1. HfO2 [Pca21], Ti on Hf's site, net spin 1 μB at charge -1 and 2 μB at charge -2: HSE06 + one-dimensional multiphonon theory (remark: such values missed their lab check badly, and real capture can be far faster) direct multiphonon capture cross-section at 300 K (electron capture at charge -1) 4.5e-17 cm², direct multiphonon capture cross-section at 150 K (electron capture at charge -1) 1.3e-17 cm², direct multiphonon capture cross-section at 450 K (electron capture at charge -1) 7.1e-17 cm², direct multiphonon capture coefficient at 300 K (electron capture at charge -1) 3.8e-10 cm³/s, activation energy of the capture cross-section near 300 K (electron capture at charge -1) 0.04 eV
2. gas-phase dissociation GeCl3(OtBu) → GeCl3 + OtBu: r²SCAN-D4//ωB97X-D3(BJ) (remark: not checked against measurements) bond dissociation energy at 0 K 3.42 eV
3. InGaZnO4 (amorphous, quench rate = 3 K/ps), O atom (bonded to 2 In, 1 Ga and 1 Zn; 2.87 Å from the defect) (the higher in coupling of 2 such) at an O vacancy holding one H (charge +1; as H on metal; the missing O was bonded to 2 In and 1 Ga; nearest metals Ga at 1.9 Å, In at 2.0 Å, In at 2.4 Å, Ga at 3.3 Å and Zn at 3.4 Å): HSE06 on r²SCAN geometries (remark: such values missed their lab check; a learned potential made the glass; the sign means little, as η is near 1) quadrupole coupling C_Q of ¹⁷O 2.50 MHz
4. polar Pca2₁ ZrO2 with anion-site N at 3.12% and charge-compensating O vacancies at 1.56% of the O sites, (111) film, biaxial misfit strain 0%, Zr32O61N2 computational cell, one domain, axis 1 longest, P defined relative to fluorite and pointing along axis 3: r²SCAN (remark: not checked against measurements) elastic constant C11 356 GPa, elastic constant C22 386 GPa, elastic constant C33 389 GPa, elastic constant C23 130 GPa, elastic constant C13 107 GPa, elastic constant C12 138 GPa
5. single gas-phase pair of neutral Mn and Cs atoms, best candidate found for the electronic ground state: scalar-relativistic r²SCAN highest occupied orbital energy (0.7 Å apart) -4.89 eV, highest occupied orbital energy (0.8 Å apart) -4.38 eV, highest occupied orbital energy (0.9 Å apart) -4.65 eV, highest occupied orbital energy (1 Å apart) -5.52 eV, highest occupied orbital energy (1.1 Å apart) -4.98 eV, highest occupied orbital energy (1.2 Å apart) -4.87 eV
6. Ru(0001) (clean surface), surface Ru atom (bonded to 9 Ru, and to N of the adsorbate; level with the adsorbate-free surface's top heavy atom) beside intact adsorbed aniline, adsorbate coverage of 0.99 per nm²: PBEsol ΔSCF on r²SCAN+rVV10 geometries (remark: its lab check passed, but had no case like this) core-level Ru 3d5/2 binding energy (from the Fermi level, calibrated to one measured line) 279.87 eV, core-level Ru 3d5/2 binding-energy shift (relative to the substrate's own line) -0.12 eV
7. a free-standing (110) film of 4 cation layers cut from rutile (P42/mnm) TiO2, 2×1 cell, with 5 H2O taken up on each face per 38 Å² cell: one-shot HSE06 on r²SCAN+rVV10 orbitals and geometries (remark: not checked against measurements; these methods wrongly put other TiO2 phases below rutile) energy relative to the bulk rutile (P42/mnm) phase and free H2O at 0 K -215.2 meV per cation
8. w-GaN with mutually compensating cation and nitrogen vacancies (2.08% and 2.08% of the respective sublattices), fully relaxed Ga47N47 supercell: r²SCAN+rVV10 volume per cation site 22.76 Å³, c/a ratio 1.629, mean internal parameter u 0.3787
9. amorphous In-Zn-O with In:Zn = 1:3, O atom (bonded to 4 Zn at 1.96 to 2.18 Å), no defects, quench #4: LAK on r²SCAN geometries (remark: such values missed their lab check; a learned potential made the glass) quadrupole coupling C_Q of ¹⁷O 2.77 MHz
10. IrMg3 [P6_3cm], geometry optimized at the r²SCAN level: r²SCAN + Boltzmann transport with a constant relaxation time (remark: this method missed its lab check on Hall coefficients for a constant mean free path; the mean Hall coefficient's sign depends on the scattering that is assumed) ordinary weak-field Hall coefficient at 295 K (negative if electron-like) (field along a) 0.300 ×10⁻¹⁰ m³/C, ordinary weak-field Hall coefficient at 295 K (negative if electron-like) (field along c) 3.79 ×10⁻¹⁰ m³/C, ordinary weak-field Hall coefficient at 295 K (negative if electron-like) (averaged over directions) 1.46 ×10⁻¹⁰ m³/C
11. SiF2I adsorbed on Si/Ti-terminated C54-TiSi2(131) (axes a < b < c): r²SCAN+rVV10//rev-vdW-DF2 (remark: the same calculation in rev-vdW-DF2 missed its lab check) formation energy (against HF(g), SiH4(g), HI(g) and H2(g)) -5.39 eV
12. 4H-carborundum, substitutional O impurity at the C site paired with a substitutional O impurity at the C site (O(C)–O(C)), ground-state structure at each charge state q: r²SCAN (remark: not checked against measurements) transition level above valence band (0/-1) 2.60 eV, pressure coefficient of the transition level's height above the valence band (0/-1) -1 meV/GPa, pressure coefficient of the transition level's depth below the conduction band (0/-1) 4 meV/GPa